DFT results

C<sub>17</sub>H<sub>14</sub>BrFO<sub>2</sub>S in P-1; r²SCAN+rVV10; electron effective mass along an axis tilted 7 degrees from [111] 2.9 m_e; electron effective mass along an axis tilted 18 degrees from [1−10] 4.0 m_e; electron effective mass along an axis tilted 6 degrees from [11−1] 7.2 m_e
Y<sub>4</sub>Ag<sub>3</sub>In<sub>2</sub> in C2/m; r2SCAN meta-GGA; cell volume per atom 24.4 Å^3/atom
PbCd(SeO<sub>4</sub>)<sub>2</sub> in R-3; r²SCAN + SOC; valence-band spin-splitting energy 0.00 meV; valence-band linear Rashba/Dresselhaus spin-splitting coefficient 0.00 eV Å; conduction band spin-splitting energy 0.00 meV; CB spin-splitting coefficient α 0.00 eV Å
NaSn(BF4)F2 in P1; r²SCAN shifted to the HSE06 gap; long-wavelength refractive index 1.53; optical permittivity ε<sub>opt</sub> 2.35; RI at 589 nm 1.55; Δn(λ → ∞) 0.031; birefringence value (Δn) at λ = 589 nm 0.036; Abbe number V<sub>d</sub> 37